We ran DFT (PBE) on Ti4GeSi7 (C2) and found that its electronic density of states near the Fermi level (within about 0.4 eV) is 0.369 states/eV per atom. We ran DFT (PBE) on a Mn dopant on a Li site in Heusler LiAg2In (Fm-3m, No. 225) (1 in 8) and found that its electronic density of states near the Fermi level (within about 0.4 eV) is 0.316 states/eV per atom, its DOS spin polarization near E_F is -8.59 %, its net magnetic moment of the simulation cell (spin only) is 4.2 Bohr magnetons and its largest local magnetic moment (spin contribution) is 4.148 Bohr magnetons. When hR6-CaSi2 is calculated with vdW-DF-C09, the electronic density of states near the Fermi level (within about 0.4 eV) is 0.181 states/eV per atom. We ran DFT-LDA on W2MoReS8 (Pmm2) and found that its electronic density of states near the Fermi level (within about 0.4 eV) is 0.229 states/eV per atom.